Ba8CaTe3O18 (P21/c), temperature: 300
functional: r2SCAN
share of the heat-carrying phonons' scattering that is by four-phonon collisions at 300 K by the Boltzmann equation in r2SCAN: 20 %
free path beyond which half of the heat is carried at 300 K by the Boltzmann equation in r2SCAN: 2.9 nm

RbS2 (C2)
functional: r²SCAN+rVV10
net magnetic moment: 0.0 μB/atom

KZn(SO4)Cl (P-1)
functional: r2SCAN
net magnetic moment: 0.0 μB/atom

MgHg2ZnS4 (I-42m)
functional: r²SCAN, of the electrons alone, at long wavelengths
refractive index: 2.506
birefringence: 0.019